Computed values

When barium strontium hafnium oxide (BaSrHf2O6) (Fm-3m) is calculated with DFT-PBE (remark: doubtful: it includes the strain energy of another functional's geometry), the energy relative to the P4/mmm ordering with 33% unlike pairs is 4.030 meV per atom.